Simulation summary

compound, symmetry, case, method, remark, result
BaPtPdIn2, P4/nmm, "(100) surface, 7.1 Å film", DFT (PBEsol), "doubtful: the cells may differ in a second way, such as a distortion that only some of them made, so their differences needn't come from the stated change", density of states within about 0.2 eV of the Fermi level 0.439 states/eV per atom
monoclinic VSnS₂Se₂, P2/m, "isolated sheet, 1-layer-thick film", vdW-DF-C09, -, density of states within about 0.2 eV of the Fermi level 0.524 states/eV per atom; spin polarisation near the Fermi level 56.85 %; largest spin moment on one atom 0.934 μB
monoclinic FeCoPt₂, Cm, -, vdW-DF-cx, -, density of states within about 0.2 eV of the Fermi level 0.913 states/eV per atom; mean Fermi velocity 3.181 10⁵ m/s; spin polarisation near the Fermi level -56.63 %; largest spin moment on one atom 2.850 μB
NbIr₂Cu, -, "(100) slab, thickness ≈ 8 Å, indexed as {110} in the underlying tetragonal cell, Pd substituted for the outermost Cu", rev-vdW-DF2, doubtful, density of states within about 0.2 eV of the Fermi level 0.760 states/eV per atom
monoclinic PtPdSe₄, C2/m, "isolated sheet, 2-layer stack", r2SCAN+D3(BJ), -, density of states within about 0.2 eV of the Fermi level 0.198 states/eV per atom
tetragonal CaLa₄N₄ (001), I4/m, 10.5 Å thick film, r2SCAN+SOC, -, density of states within about 0.2 eV of the Fermi level 0.376 states/eV per atom
Sc2AgGa2, C2/m, "(010) surface, 8.5 Å film", DFT-LDA, -, density of states within about 0.2 eV of the Fermi level 0.930 states/eV per atom
tetragonal FeRh₂Al₃ (101), P4/mmm, 8.3 Å thick film, v2-sregTM, -, density of states within about 0.2 eV of the Fermi level 0.405 states/eV per atom; spin polarisation near the Fermi level -26.15 %; largest spin moment on one atom 1.819 μB
tetragonal Y₅SnSe₄ (100), I4/m, 18.3 Å thick film, HISS, doubtful, density of states within about 0.2 eV of the Fermi level 0.293 states/eV per atom
hexagonal Mo₂GaB (112̄0), P6₃/mmc, 4.6 Å thick film, DFT (PBEsol), doubtful: the cell isn't fully relaxed, density of states within about 0.2 eV of the Fermi level 0.846 states/eV per atom
Hf2Co2Au, P4/mbm, "(101) surface, 10.2 Å film", r2SCAN meta-GGA, -, density of states within about 0.2 eV of the Fermi level 0.756 states/eV per atom
tetragonal Ti₂Al₃ (100), I4/mmm, 4.2 Å thick film, HSE06 hybrid DFT, -, density of states within about 0.2 eV of the Fermi level 0.677 states/eV per atom
tetragonal Fe₄Ge (110), I4/m, 8.7 Å thick film, r2SCAN meta-GGA, -, density of states within about 0.2 eV of the Fermi level 0.769 states/eV per atom; spin polarisation near the Fermi level -58.29 %; largest spin moment on one atom 2.870 μB
rock salt GaP (001), Fm3̄m, 7.6 Å thick film, r2SCAN meta-GGA, -, density of states within about 0.2 eV of the Fermi level 0.513 states/eV per atom
tetragonal ZrNiSi (001), I4/mmm, 12.9 Å thick film, optB86b-vdW, -, density of states within about 0.2 eV of the Fermi level 0.625 states/eV per atom
trigonal VHfNbC₃ (112̄0), P3m1, 7.8 Å thick film, HSE06 hybrid DFT, -, density of states within about 0.2 eV of the Fermi level 0.236 states/eV per atom
Y5SbBi4, Immm, "(100) surface, 6.6 Å film", r2SCAN meta-GGA, -, density of states within about 0.2 eV of the Fermi level 0.392 states/eV per atom
Co3PtNi2, I41/amd, "(001) surface, 15.8 Å film", r2SCAN meta-GGA, -, density of states within about 0.2 eV of the Fermi level 0.806 states/eV per atom; spin polarisation near the Fermi level -64.83 %; largest spin moment on one atom 2.186 μB
orthorhombic IrIn₃ (010), Pnma, 8.3 Å thick film, HSE06 hybrid DFT, doubtful, density of states within about 0.2 eV of the Fermi level 0.372 states/eV per atom
Co4NiAl5, P4/mmm, -, DFT-LDA, -, density of states within about 0.2 eV of the Fermi level 0.537 states/eV per atom
Mg5TiIr6, -, "(001) film, about 13 Å thick ({110} on the underlying cubic axes), with In for the outermost Mg", HSE06 hybrid DFT, -, density of states within about 0.2 eV of the Fermi level 0.324 states/eV per atom
Pt4AuCu, P4/mmm, "(110) surface, 7.8 Å film", AM05, -, density of states within about 0.2 eV of the Fermi level 1.220 states/eV per atom
VRu, -, "(110) film, about 8 Å thick", r2SCAN meta-GGA, -, density of states within about 0.2 eV of the Fermi level 0.981 states/eV per atom
tetragonal CaNi₂Cu₄, I4/mmm, -, r2SCAN+rVV10, -, density of states within about 0.2 eV of the Fermi level 0.536 states/eV per atom